According to r²SCAN, Ni on the Al site in ordered Ga0.125Al0.875N [Cm, No. 8] (an ordered alloy, on the 2a site with 4 N neighbours at a mean 1.90 Å) has a distance from the Ni atom to its nearest neighbour, N (charge +2) of 1.85 Å, a displacement of the Ni atom from the lattice site (charge +2) of 0.02 Å, a distance from the Ni atom to its nearest neighbour, N (charge +1) of 1.89 Å, a displacement of the Ni atom from the lattice site (charge +1) of 0.01 Å, a distance from the Ni atom to its nearest neighbour, N (charge 0) of 1.94 Å and a displacement of the Ni atom from the lattice site (charge 0) of 0.01 Å.
According to r²SCAN, Ni on the Al site in YAl3N4 [Cm, No. 8] (an ordered alloy, on the 2a site with 4 N neighbours at a mean 1.96 Å) has a distance from the Ni atom to its nearest neighbour, N (charge -2) of 2.02 Å and a displacement of the Ni atom from the lattice site (charge -2) of 0.63 Å.